Computed values

Within ωB97X-D3(BJ), the gas-phase addition WOCl4 + HBr → W(OH)BrCl4 is found to have a Hirshfeld charge on the W in the first reactant of 0.69 e, a H-Br distance (reacting bond in the second reactant) of 1.42 Å and a H-Br Mayer bond order (reacting bond in the second reactant) of 0.99.